First-principles data

gas-phase dissociation InF3(OMe2) → InF2(OMe2) + F by CCSD(T)//ωB97X-D3(BJ) (remark: not checked against measurements) -> bond dissociation energy at 0 K 4.81 eV
S diffusion along the Σ3(112)[1-10] symmetric tilt GB in fcc Rh by r2SCAN (remark: this method missed its lab check) -> segregation energy from its most stable site in bulk Rh (negative if bound) -1.24 eV
interstitial H near the interfaces of the HfO2/SiO2/Si(001) structure, 2.0 Å into the amorphous HfO2 from interface 3, the second interface of SiO2 with HfO2, bonded to 1 O at charge +1, bonded to 2 Hf at charge -1, Fermi level at the VBM of Si, against H2 molecules by HSE06 (remark: one site in one model; not checked against measurements) -> formation energy (charge +1) -0.06 eV
a-InGaZnO (In:Ga:Zn = 1:4:1), O atom (bonded to 2 In and 2 Ga at 1.88 to 2.58 Å), defect-free, quenched sample 7 by HSE06 on r²SCAN geometries (remark: such values missed their lab check; a learned potential made the glass) -> quadrupole coupling C_Q of ¹⁷O 4.71 MHz
water attack that cleaves the W–N bond of the oxidized tungsten nitride surface model WO2(OH)-NHWO2OH in an aqueous medium, 3 further explicit waters, in pure water, hydrolysis by LC-ωPBE-D3(BJ)/SMD//B3LYP-D4 (remark: this method missed its lab check; the change with temperature is unreliable; the metal has fewer neighbors than in many solids, so may react far more easily than its film; the metal may hold too few waters; ωB97M-V's barriers on metals are below measured ones; forms with a further bridge, which can be much lower, were left out) -> log10 of the Eyring rate per bond in s⁻¹ (80 °C, in pure water) 8.4, log10 of the Eyring rate per bond in s⁻¹ (160 °C, in pure water) 9.3
baddeleyite-type hafnium oxide, H interstitial next to W replacing Hf, charge -1, spin 1, about C1 symmetry, nucleus: O with 2 Hf at 2.02 to 2.10 Å, 1 W at 2.04 Å and 1 H at 2.13 Å, 2.04 Å from the atom with the most spin by HSE06 -> principal ¹⁷O hyperfine value (smallest in size) -2.55 MHz, principal ¹⁷O hyperfine value (middle in size) 2.93 MHz, principal ¹⁷O hyperfine value (largest in size) 6.74 MHz, core-polarization part of the isotropic ¹⁷O hyperfine coupling 1.22 MHz
tetragonal HfO2 in P42/nmc with Ca at 3.12% of the cation sites, compensating O vacancies at 1.56% and non-compensating O vacancies at 1.56% of the O sites, stress-free, one quasi-random Hf31CaO62 cell by r²SCAN+rVV10 (remark: not checked against measurements; the tetragonal cell is distorted, and is tetragonal only on average) -> mean optical permittivity 4.82
amorphous oxide of In and Ga in the atomic ratio 2:1, In atom (bonded to 6 O; 2.78 Å from the defect) at interstitial H (charge -1; as a hydroxyl; nearest metals In at 2.8 Å, In at 2.9 Å, Ga at 2.9 Å, In at 3.0 Å and In at 3.1 Å) by r2SCAN (remark: not checked against measurements; a learned potential made the glass; metals trap two of the electrons, and in HSE06 such forms are almost never as stable as charge +1; includes a lasting rearrangement of the glass; without the cell's charged background, about 0.2 eV higher per unit of positive charge; with the core hole its sign may differ) -> initial-state In 1s binding-energy shift (relative to its element's mean in the defect-free film) 0.53 eV, initial-state In 1s binding-energy shift (relative to the same atom without the defect) 0.02 eV